First-principles data

Calculations on GeO8SiSn2 in Pmmm, orthorhombic with DFT-PBEsol yield a mh* (harmonic average over directions) of 1.669 m₀, a shear modulus (VRH average) of 105.3 GPa, an E_VRH of 271.8 GPa, a highest zone-center phonon frequency of the computed cell of 859.6 cm-1, a Voigt-Reuss-Hill Poisson ratio ν_VRH of 0.290 and an isotropic aggregate VP of 7.623 km s⁻¹.